formula & space group & method & spin-resolved plasma frequency (majority channel) [eV] & majority-spin density of states at the Fermi level [per eV per atom] & λ$_{ep}$ for majority-spin carriers & spin-resolved λ$_{tr}$ for the majority channel & minority-spin plasma energy [eV] & minority-spin DOS at E$_F$ [per eV per atom] \\
\hline
Fe3 N1 Ni1 & Pm-3m & DFT (PBEsol) & 3.4 & 0.39 & 1.74 & 1.81 & 2.4 & 0.75 \\
C14 MgCo$_2$ & - & DFT (PBEsol) & 3.1 & 0.26 & 0.15 & 0.17 & 2.7 & 0.92 \\
Mn1 Pd5 & P-62m & DFT (PBEsol) & 3.5 & 1.02 & 0.27 & 0.43 & 2.9 & 0.46 \\